First-principles data

Q: What does HSE06+D3(BJ)//r2SCAN+rVV10 give for Ag_4 cluster on the clean m-HfO$_{2}$($\bar{1}$11) surface (unreacted adsorbed state) (remark: the same calculation in r2SCAN+rVV10 missed its lab check)?
A: The energy of the heaped or upright form less the flat-lying form is 0.18 eV.